Simulation summary

Nb2Rh2B3 [C2/c] by r2SCAN → total magnetic moment per atom 0.0 μB per atom